First-principles data

[r2SCAN meta-GGA] CdHg2Ti (P4/mmm): E_form = 0.00 eV atom⁻¹
[r²SCAN+U] U3LiO8 (Amm2): valence-band separation Ev1 − Ev2 within the VBM spin channel = 0.00 eV